Calculations on orthorhombic Cd2S2SeZn (Imm2) with r²SCAN yield a ΔEf of -0.8 eV atom⁻¹. Calculations on tetragonal cadmium tin telluride Cd3SnTe4 (I-42m) with r2SCAN+SOC yield a directional harmonic mean hole mass ⟨1/mh*⟩⁻¹ of 0.661 m₀.